Computed values

We ran B3LYP-D4/C-PCM with no outer waters on the aqueous [In(C2O4)(OH)(H2O)3] complex (octahedral, singlet, ligand bound by 2 carboxyl O; ligand, in any protonation state: oxalate) and found that its length of the shortest bond between In and a carboxyl O of the ligand is 2.166 Å, its max r(In–O) for bound carboxyl O is 2.181 Å, its In–OH distance is 2.046 Å, its shortest In–O(water) distance is 2.271 Å and its longest In–O(H2O) bond is 2.288 Å.

When aqueous [In(C2H3O2)2(H2O)4]⁺ (octahedral, singlet, ligand bound by 2 carboxyl O; ligand, in any protonation state: acetate) is calculated with B3LYP-D4/C-PCM with no outer waters, the length of the shortest bond between In and a carboxyl O of the ligand is 2.133 Å, the max r(In–O) for bound carboxyl O is 2.147 Å, the shortest In–O(water) distance is 2.201 Å and the longest In–O(H2O) bond is 2.249 Å.